{"formula": "Zn5Te4Se", "sg": "C2, No. 5", "xc": "DFT-r2SCAN", "shear modulus of elasticity [GPa]": 26, "Young's modulus E [GPa]": 67}
{"formula": "Ge5Si11", "sg": "P1", "xc": "DFT-HSE06", "mean atomic volume [Å³ per atom]": 20.9}
{"formula": "GdCe4Rb7S12", "sg": "P2/m, No. 10", "xc": "DFT-HSE06", "computed energy gap [eV]": 1.13}
{"formula": "InCd2CuS4", "sg": "I-42m, No. 121", "xc": "r2SCANh", "computed min. direct gap [eV]": 1.32, "density ρ [g/cc]": 4.76, "ΔE vs. competing phases [meV per atom]": 11}
{"formula": "Zr4InAl3C5Bi2", "sg": "P-6m2, No. 187", "xc": "DFT-r2SCAN", "magnetization M [μ_B/atom]": 0.00}
{"formula": "Pd4CsTeSe", "sg": "Amm2, No. 38", "xc": "DFT-r2SCAN", "B0 [GPa]": 41}
{"formula": "AgBr", "sg": "P63/mmc, No. 194", "xc": "rev-vdW-DF2", "density ρ [g/cc]": 5.46, "measured": "AgBr (Fm-3m): density = 6.47 g/cm³ (single crystal, 293 K)"}
{"formula": "columbite TiO2", "xc": "r2SCAN, with faces that a learned potential relaxed and DFT didn't", "5 nm particle formation energy from slabs optimized with a machine learning potential rather than DFT [eV atom⁻¹]": -3.212}